monoclinic LaBiTc$_2$O$_{10}$ (Pc, No. 7) / r2SCANh / calculated bandgap 3.14 eV